Simulation summary

Calculations on orthorhombic RhPdGe2 [Pmc2_1] with r²SCAN yield an ε″ (interband, 0.5 eV) of 30, an ε″ (interband, 0.75 eV) of 17, an ε″ (interband, 1 eV) of 19, an ε″ (interband, 1.25 eV) of 23, an ε″ (interband, 1.5 eV) of 23 and an ε″ (interband, 2 eV) of 21. With r²SCAN, we obtain for ZrPt5Sb [P4/mmm] an ε″ (interband, 3 eV) of 16 and an ε″ (interband, 5 eV) of 9.4. Calculations on tetragonal YMgIn2 [P4/mmm] with r²SCAN yield an ε″ (interband, 3 eV) of 9.8 and an ε″ (interband, 5 eV) of 7.9. With r²SCAN, we obtain for Sc3Pd2Ga9 [Immm] an ε″ (interband, 3 eV) of 18 and an ε″ (interband, 5 eV) of 9.7. With r²SCAN, we obtain for trigonal Ag2Zn [P-3m1] an ε″ (interband, 3 eV) of 3.3 and an ε″ (interband, 5 eV) of 3.7. Calculations on tetragonal LaTiN2 [P4/nmm] with r²SCAN yield an ε″ (interband, 0.5 eV) of 2.5, an ε″ (interband, 0.75 eV) of 8.9, an ε″ (interband, 1 eV) of 28, an ε″ (interband, 1.25 eV) of 19, an ε″ (interband, 1.5 eV) of 14 and an ε″ (interband, 2 eV) of 3.8. Calculations on cubic Sr2AgGe [Fm-3m] with r²SCAN yield an ε″ (interband, 3 eV) of 9.5 and an ε″ (interband, 5 eV) of 3.2. Calculations on rhombohedral Y2NbRh3 [R-3m] with r²SCAN yield an ε″ (interband, 3 eV) of 17 and an ε″ (interband, 5 eV) of 9.1. Calculations on monoclinic PtBi3 [P2_1/m] with r²SCAN+rVV10 yield an ε″ (interband, 3 eV) of 16 and an ε″ (interband, 5 eV) of 6.4. With r²SCAN, we obtain for trigonal Ta2Ni4Zn3 [P-3m1] an ε″ (interband, 0.5 eV) of 62, an ε″ (interband, 0.75 eV) of 26, an ε″ (interband, 1 eV) of 24, an ε″ (interband, 1.25 eV) of 23, an ε″ (interband, 1.5 eV) of 19 and an ε″ (interband, 2 eV) of 24. With r²SCAN, we obtain for tetragonal Y3ZnIn2 [P4/mmm] an ε″ (interband, 0.5 eV) of 16, an ε″ (interband, 0.75 eV) of 19, an ε″ (interband, 1 eV) of 24, an ε″ (interband, 1.25 eV) of 32, an ε″ (interband, 1.5 eV) of 32 and an ε″ (interband, 2 eV) of 26. With r²SCAN, we obtain for cubic Sc3GaO [Pm-3m] an ε″ (interband, 0.5 eV) of 1.6, an ε″ (interband, 0.75 eV) of 14, an ε″ (interband, 1 eV) of 16, an ε″ (interband, 1.25 eV) of 12, an ε″ (interband, 1.5 eV) of 14 and an ε″ (interband, 2 eV) of 18. Calculations on SrAu2Al2 [P4/nmm] with r²SCAN yield an ε″ (interband, 3 eV) of 5.9 and an ε″ (interband, 5 eV) of 5.4. Calculations on tetragonal Ag12In3Sn [P4/mmm] with r²SCAN yield an ε″ (interband, 3 eV) of 6.6 and an ε″ (interband, 5 eV) of 3.9. Calculations on Hf3TiSi4 [Pm] with r²SCAN yield an ε″ (interband, 3 eV) of 14 and an ε″ (interband, 5 eV) of 13. Calculations on tetragonal La2Rh3CuGe4 [P-4m2] with r²SCAN yield an ε″ (interband, 3 eV) of 8.6 and an ε″ (interband, 5 eV) of 8.4.